Ru4Co, (0001) film, about 11 Å thick ({111} on the underlying cubic axes) by PBEsol => lattice parameter a 2.640 Å, average nearest-neighbor distance 2.572 Å, vertical distance between the top and bottom atoms 8.299 Å
h-iron(II,III) oxide (space group Cmcm, #63) by PBEsol => lattice parameter a 2.734 Å, cell parameter along the b axis 9.778 Å, lattice parameter c 9.774 Å